DFT results

Q: What does MACE-MPA-0 (machine-learned potential) give for Hf$_2$GePtS$_8$ (C2/m, monoclinic)?
A: The ΔE$_f$ is -0.87 eV per atom.

Q: What does optB86b-vdW give for In$_3$Ba$_3$Ge$_2$SbO$_{14}$ (P321, trigonal) (remark: doubtful: it includes the strain energy of another functional's geometry)?
A: The ΔE$_f$ is -2.21 eV per atom.

Q: What does r2SCAN+SOC give for ZnNa$_3$F$_6$ (R3, rhombohedral)?
A: The ΔE$_f$ is -2.55 eV per atom.

Task: estimate the SevenNet-l3i5 (machine-learned potential) result for SrBaI$_3$Cl (R3m, rhombohedral).
Answer: ΔE$_f$ -1.99 eV per atom

Task: estimate the DFT-PBEsol result for GaYLaSi (Amm2, orthorhombic).
Answer: ΔE$_f$ -0.74 eV per atom

Task: estimate the DFT-PBEsol result for CsRbKSb (F-43m).
Answer: ΔE$_f$ -0.40 eV per atom

Q: What does DFT-PBEsol give for ZnSrO$_2$ (R$\bar{3}$m, rhombohedral)?
A: The ΔE$_f$ is -2.04 eV per atom.

Task: estimate the MACE-MPA-0 (machine-learned potential) result for CdB$_2$GeO$_6$ (R$\bar{3}$, rhombohedral).
Answer: ΔE$_f$ -2.10 eV per atom

Task: estimate the WC result for Al$_2$SSe$_2$ (Cc, monoclinic) (remark: doubtful: it includes the strain energy of another functional's geometry).
Answer: ΔE$_f$ -0.89 eV per atom

Q: What does DFT-r2SCAN give for YLu3O8 (Cm)?
A: The ΔE$_f$ is -3.21 eV per atom.

Task: estimate the optB88-vdW result for Cd5S2Se3 (R3m) (remark: doubtful: it includes the strain energy of another functional's geometry).
Answer: ΔE$_f$ -0.64 eV per atom

Task: estimate the r2SCAN+SOC result for Ca4AuGa (P4/mmm).
Answer: ΔE$_f$ -0.48 eV per atom